First-principles data

Compound, Space group, Case, Theory, Remark, "Equilibrium activation energy Q for diffusion via Ta vacancies in the Ta-rich limit, measured from its lowest-energy site [eV]", "Si-rich equilibrium activation enthalpy of diffusion via V_Ta, with its most stable site as the zero of energy [eV]"
hexagonal tantalum disilicide, "P6222, hexagonal", "Zr solute, chemical potentials bounded by the elemental phases or spontaneous vacancy formation, competing compounds not considered", DFT-r2SCAN, this method missed its lab check; this route is in doubt, 9.06, 7.68